Computed values

compound	space group	case	functional	remark	⁶⁹Ga nuclear quadrupole coupling eQV_zz/h [MHz]	integrated spin magnetization in the atom's Voronoi volume [electrons]
wurtzite GaN	P63mc	Fe on Ga's site next to interstitial Be, charge +2, spin 5/2, about Cs symmetry, nucleus: Ga with 4 N at 1.93 to 1.95 Å, 3.2 Å from the atom with the most spin	r²SCAN on HSE06 geometries	-	-5.56	0.013
beta-gallia	-	In–S complex (In_Ga–S_O), charge +1, spin 1/2, on the O site with 3 Ga at a mean 1.91 Å and the Ga site with 6 O at a mean 2.00 Å, about C1 symmetry, nucleus: Ga with 5 O at 1.93 to 2.08 Å and 1 S at 2.34 Å, 2.34 Å from the atom with the most spin	PBEsol on HSE06 geometries	this charge is never the stable one	-8.23	0.002